Calculated properties

HSE06 predicts that germanium replacing aluminum complexed with calcium replacing aluminum (Ge_Al–Ca_Al) in corundum (aluminum(III) oxide) (lowest formation energy configuration for each q) (remark: the supercell may bias an open shell's anisotropy; not checked against measurements) has a P_min (q = +1, E_F at VBM), lowest principal value of the elastic dipole tensor P_ij (P > 0 for expansion) of 18.5 eV, a middle principal elastic dipole moment at charge +1, Fermi level at VBM (sign convention: positive expands the crystal) of 22.3 eV and a highest principal component of the elastic dipole tensor, P_max (charge state +1, Fermi level at the valence band maximum, positive for expansion of the host) of 25.1 eV.